{"formula": "VTc (100) (Pm-3m) contact on BaSnO3 (100) (Pm-3m)", "xc": "r2SCAN+rVV10 with HSE06 band edges", "remark": "this method failed a lab check: a barrier's change between two metals on one substrate", "electron barrier [eV]": -0.969, "hole barrier [eV]": 3.55}
{"formula": "Yb3Ge5 contact on InAs (110)", "xc": "r2SCAN with HSE06 band edges", "remark": "this method failed a lab check: a barrier's change between two contacts on one III–V crystal; this method failed a lab check: a barrier's change between two nitrides or other such compounds on Si or Ge", "electron barrier [eV]": -0.559, "hole barrier [eV]": 0.808}
{"formula": "Pt (111) (Fm-3m) contact on WS2 (0001) (P63/mmc)", "xc": "r2SCAN+rVV10 with HSE06 band edges", "remark": "this method failed a lab check: a barrier's change between two metals on one substrate", "electron barrier [eV]": 0.945, "hole barrier [eV]": 0.559}
{"formula": "monolayer MoSSe (S side down)/Nb2CS2 interface", "xc": "r2SCAN+rVV10 with HSE06 band edges", "remark": "this method failed a lab check: a barrier's change between two contacts, against spectra", "electron barrier [eV]": 1.16, "hole barrier [eV]": 0.792}
{"formula": "C (0001) (P63/mmc) contact on CdF2 (111) (Fm-3m)", "xc": "r2SCAN+rVV10 with HSE06 band edges", "remark": "this method failed a lab check: a barrier's change between two metals on one substrate", "electron barrier [eV]": 0.501, "hole barrier [eV]": 4.72}
{"formula": "NdPt2 (110) (Fd-3m) contact on InF3 (01-12) (R-3c)", "xc": "r2SCAN+rVV10 with HSE06 band edges", "remark": "this method failed a lab check: a barrier's change between two metals on one substrate; 4f levels left out", "electron barrier [eV]": 0.0136, "hole barrier [eV]": 6.42}
{"formula": "Ir (111) (Fm-3m) contact on ZrO2 (101) (P42/nmc)", "xc": "r2SCAN+rVV10 with HSE06 band edges", "remark": "this method failed a lab check: a barrier's change between two metals on one substrate", "electron barrier [eV]": 2.47, "hole barrier [eV]": 3.23}
{"formula": "P6/mmm MgB2(10-11) on Fm-3m MgO(100)", "xc": "r2SCAN+rVV10 with HSE06 band edges", "remark": "this method failed a lab check: a barrier's change between two metals on one substrate", "electron barrier [eV]": 2.05, "hole barrier [eV]": 4.64}
{"formula": "IrO2 (110) (P42/mnm) contact on AlN (10-10) (P63mc)", "xc": "r2SCAN+rVV10 with HSE06 band edges", "remark": "this method failed a lab check: a barrier's change between two metals on one substrate", "electron barrier [eV]": 3.69, "hole barrier [eV]": 1.96}
{"formula": "I4/mmm Gd2BiO2(001) on Fm-3m NaCl(100)", "xc": "r2SCAN+rVV10 with HSE06 band edges", "remark": "this method failed a lab check: a barrier's change between two metals on one substrate; 4f levels left out", "electron barrier [eV]": 0.770, "hole barrier [eV]": 5.92}
{"formula": "monolayer GaSe/Sb (01-12) interface", "xc": "r2SCAN+rVV10 with HSE06 band edges", "remark": "this method failed a lab check: a barrier's change between two contacts, against spectra", "electron barrier [eV]": 0.752, "hole barrier [eV]": 2.24}
{"formula": "NdMg2 (100) (Fd-3m) contact on BP (100) (F-43m), lattice match 4", "xc": "r2SCAN+rVV10 with HSE06 band edges", "remark": "this method failed a lab check: a barrier's change between two metals on one substrate; 4f levels left out", "electron barrier [eV]": 1.05, "hole barrier [eV]": 0.895}
{"formula": "Os contact on GaP (110)", "xc": "r2SCAN with HSE06 band edges", "remark": "this method failed a lab check: a barrier's change between two contacts on one III–V crystal; this method failed a lab check: a barrier's change between two nitrides or other such compounds on Si or Ge", "electron barrier [eV]": 0.945, "hole barrier [eV]": 1.29}
{"formula": "Pnma Ni3B(010) on I-42d ZnCN2(110)", "xc": "r2SCAN+rVV10 with HSE06 band edges", "remark": "this method failed a lab check: a barrier's change between two metals on one substrate", "electron barrier [eV]": 2.61, "hole barrier [eV]": 2.31}
{"formula": "Ti3SiC2 contact on BP (110)", "xc": "r2SCAN with HSE06 band edges", "remark": "this method failed a lab check: a barrier's change between two contacts on one III–V crystal; this method failed a lab check: a barrier's change between two nitrides or other such compounds on Si or Ge", "electron barrier [eV]": 1.20, "hole barrier [eV]": 0.744}
{"formula": "Bi (01-12) (R-3m) contact on NaI (110) (Fm-3m)", "xc": "r2SCAN+rVV10 with HSE06 band edges", "remark": "this method failed a lab check: a barrier's change between two metals on one substrate", "electron barrier [eV]": 2.21, "hole barrier [eV]": 2.25}
{"formula": "ErSb (100) (Fm-3m) contact on ZnS (100) (F-43m)", "xc": "r2SCAN+rVV10 with HSE06 band edges", "remark": "this method failed a lab check: a barrier's change between two metals on one substrate; 4f levels left out", "electron barrier [eV]": 1.48, "hole barrier [eV]": 1.92}
{"formula": "TiSi2 (111) (Fddd) contact on BaO (100) (Fm-3m)", "xc": "r2SCAN+rVV10 with HSE06 band edges", "remark": "this method failed a lab check: a barrier's change between two metals on one substrate", "electron barrier [eV]": 0.448, "hole barrier [eV]": 2.78}
{"formula": "PrMg2 (110) (Fd-3m) contact on ZnS (110) (F-43m)", "xc": "r2SCAN+rVV10 with HSE06 band edges", "remark": "this method failed a lab check: a barrier's change between two metals on one substrate; 4f levels left out", "electron barrier [eV]": 1.16, "hole barrier [eV]": 2.25}
{"formula": "P63/mmc Hf(0001) on I4mm BaSrTi2O6(100) [perovskite (110)]", "xc": "r2SCAN+rVV10 with HSE06 band edges", "remark": "this method failed a lab check: a barrier's change between two metals on one substrate", "electron barrier [eV]": 0.0316, "hole barrier [eV]": 3.27}
{"formula": "TmIn3 (110) (Pm-3m) contact on As2Te3 (001) (C2/m)", "xc": "r2SCAN+rVV10 with HSE06 band edges", "remark": "this method failed a lab check: a barrier's change between two metals on one substrate; 4f levels left out", "electron barrier [eV]": 0.186, "hole barrier [eV]": 0.479}
{"formula": "Al (111) (Fm-3m) contact on SrSb2O6 (10-11) (P-31m)", "xc": "r2SCAN+rVV10 with HSE06 band edges", "remark": "this method failed a lab check: a barrier's change between two metals on one substrate", "electron barrier [eV]": 0.454, "hole barrier [eV]": 4.40}
{"formula": "P-6m2 WN(10-10) on Fm-3m BaSe(100)", "xc": "r2SCAN+rVV10 with HSE06 band edges", "remark": "this method failed a lab check: a barrier's change between two metals on one substrate", "electron barrier [eV]": 1.66, "hole barrier [eV]": 1.01}
{"formula": "Be(0001) on MgO(110) (rock salt structure)", "xc": "r2SCAN+rVV10 with HSE06 band edges", "electron barrier [eV]": 2.76}